With r2SCAN meta-GGA, we obtain for a neutral Co-on-Sn antisite in Zr3CoAl3Sn2 [P31m] (27-atom cell) an average outward movement of the atoms coordinating the defect site of -0.191 Å and a greatest distance moved by any host atom of 0.219 Å.
With r2SCAN meta-GGA, we obtain for a neutral In-on-Ga antisite in Zr2InGa2 [P4/mbm] (30-atom cell) an average outward movement of the atoms coordinating the defect site of 0.062 Å and a greatest distance moved by any host atom of 0.104 Å.
With r2SCAN meta-GGA, we obtain for a neutral Ag vacancy in LaScAgGa [F-43m] (32-atom cell) an average outward movement of the atoms coordinating the defect site of -0.043 Å and a greatest distance moved by any host atom of 0.178 Å.
With r2SCAN meta-GGA, we obtain for a neutral vacancy on the Cr sublattice (next to 2 Co, 4 Cr and 6 Hf) in HfCrCo [Amm2] (supercell size: 36 atoms) an average outward movement of the atoms coordinating the defect site of 0.001 Å and a greatest distance moved by any host atom of 0.233 Å.
Calculations on a neutral Cu-on-Si antisite (next to 6 Cu and 3 Mg) in MgCuSi [P31m] (supercell size: 27 atoms) with r2SCAN meta-GGA yield an average outward movement of the atoms coordinating the defect site of 0.013 Å and a greatest distance moved by any host atom of 0.090 Å.
With r2SCAN meta-GGA, we obtain for a neutral vacancy on the Sb sublattice (site 2 of 6) in ordered In0.5Ga0.5Sb [Pm] (supercell size: 24 atoms) an average outward movement of the atoms coordinating the defect site of -0.133 Å and a greatest distance moved by any host atom of 0.674 Å.
Calculations on a neutral Hg vacancy (site 3 of 3) in Cd2Hg3S3Se2 [Imm2] (30-atom cell) with r2SCAN meta-GGA yield an average outward movement of the atoms coordinating the defect site of -0.183 Å and a greatest distance moved by any host atom of 0.250 Å.
Calculations on a neutral Al-on-As antisite (site 2 of 2) in GaAl2N2As [P1] (supercell size: 24 atoms) with r2SCAN meta-GGA yield an average outward movement of the atoms coordinating the defect site of -0.193 Å and a greatest distance moved by any host atom of 0.778 Å.
Calculations on a neutral Ta vacancy (next to 8 Ta) in Ta3Mo [Fm-3m] (32-atom cell) with r2SCAN meta-GGA yield an average outward movement of the atoms coordinating the defect site of -0.098 Å and a greatest distance moved by any host atom of 0.098 Å.
Calculations on a neutral Al vacancy in ScAgCuAl [F-43m] (32-atom cell) with r2SCAN meta-GGA yield an average outward movement of the atoms coordinating the defect site of 0.031 Å and a greatest distance moved by any host atom of 0.076 Å.
With r2SCAN meta-GGA, we obtain for a neutral Y vacancy (3-fold site) in Y3N2 [R-3m] (35-atom cell) an average outward movement of the atoms coordinating the defect site of 0.202 Å and a greatest distance moved by any host atom of 0.202 Å.
Calculations on a neutral vacancy on the O sublattice (4-fold site) in SrTi2Nb2O6 [P4/mmm] (supercell size: 33 atoms) with r2SCAN meta-GGA yield an average outward movement of the atoms coordinating the defect site of -0.063 Å and a greatest distance moved by any host atom of 0.067 Å.
Calculations on a neutral vacancy on the Sr sublattice in SrFeRhAs2 [I-4m2] (supercell size: 25 atoms) with r2SCAN meta-GGA yield an average outward movement of the atoms coordinating the defect site of -0.014 Å and a greatest distance moved by any host atom of 0.135 Å.
With r2SCAN meta-GGA, we obtain for a neutral Ga-on-As antisite (next to 2 Al, 1 Ga and 1 In) in InGaAlAs3 [C2] (supercell size: 36 atoms) an average outward movement of the atoms coordinating the defect site of 0.012 Å and a greatest distance moved by any host atom of 0.084 Å.
With r2SCAN meta-GGA, we obtain for a neutral Zr-on-Cu antisite in ZrRhCuSi2 [I-4m2] (25-atom cell) an average outward movement of the atoms coordinating the defect site of 0.102 Å and a greatest distance moved by any host atom of 0.197 Å.
With r2SCAN meta-GGA, we obtain for a neutral Ir-on-In antisite in IrIn2 [Fm-3m] (supercell size: 24 atoms) an average outward movement of the atoms coordinating the defect site of -0.141 Å and a greatest distance moved by any host atom of 0.141 Å.
Calculations on a neutral Sr vacancy (8-fold site) in Sr5Si2As [I4/mcm] (32-atom cell) with r2SCAN meta-GGA yield an average outward movement of the atoms coordinating the defect site of -0.151 Å and a greatest distance moved by any host atom of 0.864 Å.
Calculations on a neutral S-on-Se antisite (site 3 of 3) in ordered ZnS0.5Se0.5 [Pm] (supercell size: 24 atoms) with r2SCAN meta-GGA yield an average outward movement of the atoms coordinating the defect site of -0.076 Å and a greatest distance moved by any host atom of 0.094 Å.
With r2SCAN meta-GGA, we obtain for a neutral vacancy on the Lu sublattice (8-fold site) in Lu5Tl3 [P6_3/mcm] (supercell size: 32 atoms) an average outward movement of the atoms coordinating the defect site of -0.119 Å and a greatest distance moved by any host atom of 0.149 Å.
Calculations on a neutral vacancy on the Th sublattice in ThTa2O7 [P-1] (supercell size: 40 atoms) with r2SCAN meta-GGA yield an average outward movement of the atoms coordinating the defect site of 0.195 Å and a greatest distance moved by any host atom of 0.387 Å.
Calculations on a neutral N vacancy (next to 3 Ti, 2 V and 1 Zr) in ZrTi4VN6 [P1] (36-atom cell) with r2SCAN meta-GGA yield an average outward movement of the atoms coordinating the defect site of 0.055 Å and a greatest distance moved by any host atom of 0.103 Å.
With r2SCAN meta-GGA, we obtain for a neutral vacancy on the Rh sublattice (12-fold site) in SrRh6SiAs3 [P-6m2] (supercell size: 33 atoms) an average outward movement of the atoms coordinating the defect site of -0.023 Å and a greatest distance moved by any host atom of 0.078 Å.
Calculations on a neutral vacancy on the Ta sublattice (site 2 of 2) in Ta4VN5 [P-6m2] (supercell size: 40 atoms) with r2SCAN meta-GGA yield an average outward movement of the atoms coordinating the defect site of 0.066 Å and a greatest distance moved by any host atom of 0.150 Å.
With r2SCAN meta-GGA, we obtain for a neutral vacancy on the In sublattice in ordered In0.5Ga0.5P0.25As0.75 [P-4m2] (supercell size: 32 atoms) an average outward movement of the atoms coordinating the defect site of -0.246 Å and a greatest distance moved by any host atom of 0.288 Å.
With r2SCAN meta-GGA, we obtain for a neutral vacancy on the vanadium sublattice (site 2 of 2) in V4AuCuC2 [P-6m2] (supercell size: 32 atoms) an average outward movement of the atoms coordinating the defect site of 0.027 Å and a greatest distance moved by any host atom of 0.080 Å.
Calculations on a neutral Er vacancy in ErFe2Si2 [I4/mmm] (25-atom cell) with DFT (PBEsol) yield an average outward movement of the atoms coordinating the defect site of -0.007 Å and a greatest distance moved by any host atom of 0.025 Å.
With r2SCAN meta-GGA, we obtain for a neutral vacancy on the Pt sublattice (5-fold site) in Ca2TaPt3Ge4 [P-4m2] (supercell size: 30 atoms) an average outward movement of the atoms coordinating the defect site of -0.159 Å and a greatest distance moved by any host atom of 0.231 Å.
Calculations on a neutral vacancy on the Ni sublattice (site 2 of 5) in LaScNi10 [Pmmm] (supercell size: 24 atoms) with r2SCAN meta-GGA yield an average outward movement of the atoms coordinating the defect site of 0.027 Å and a greatest distance moved by any host atom of 0.049 Å.
With r2SCAN meta-GGA, we obtain for a neutral Ga vacancy (site 4 of 7) in Ga7AlP8 [R3m] (48-atom cell) an average outward movement of the atoms coordinating the defect site of -0.131 Å and a greatest distance moved by any host atom of 0.141 Å.
With r2SCAN meta-GGA, we obtain for a neutral vacancy on the Sc sublattice in ScBi3O6 [P2_1/c] (supercell size: 40 atoms) an average outward movement of the atoms coordinating the defect site of 0.222 Å and a greatest distance moved by any host atom of 0.513 Å.
Calculations on a neutral Ba vacancy (site 2 of 2) in Ba2BiNbO6 [R3] (30-atom cell) with r2SCAN meta-GGA yield an average outward movement of the atoms coordinating the defect site of 0.226 Å and a greatest distance moved by any host atom of 0.656 Å.
With r²SCAN+rVV10, we obtain for a neutral vacancy on the Ge sublattice (site 4 of 8) in ordered GeS0.125Se0.375Te0.5 [Pm] (supercell size: 32 atoms) an average outward movement of the atoms coordinating the defect site of -0.004 Å and a greatest distance moved by any host atom of 0.397 Å.